Simulation summary

| formula | space group | method | cell volume per atom [A^3/atom] |
|---|---|---|---|
| YTiTaO6 | P21/c | r2SCAN meta-GGA | 11.7 |